First-principles data

## Mn2SnSe4 in Cmmm
r2SCAN meta-GGA results
Se p character of the valence band edge: 75 %